First-principles data

parallel-plate capacitor of wurtzite-type AlN(0001) with both Pt(111) plates grounded, 8 cation planes thick, fcc Pt strained to fit the film, abrupt single-domain model, with 1 N removed and 1 O added for each outermost cation at its top interface, polarized toward the top interface / r²SCAN+rVV10 (remark: not checked against measurements; an electrode reconstructed; an electrode reconstructed in the reference capacitor; includes any change in the interface's reconstruction) / interface N replacement energy vs. the stoichiometric interface and N2 and O2 at 0 K (uncorrected) -2.47 eV per N replaced
short-circuited TiN(111)/Al0.67Sc0.33N(0001)/TiN(111) capacitor with a wurtzite film and Ti-terminated electrodes, 8 cation planes thick, ordered alloy with zigzag chains of the rarer cation, rock-salt TiN strained to fit the film, abrupt single-domain model, with 1/3 N removed and 1/3 O added for each outermost cation at its top interface, polarized away from the top interface / r²SCAN+rVV10 (remark: not checked against measurements; the electrode is strained by up to 5.6%; includes any change in the interface's reconstruction) / interface N replacement energy vs. the stoichiometric interface and N2 and O2 at 0 K (uncorrected) -2.01 eV per N replaced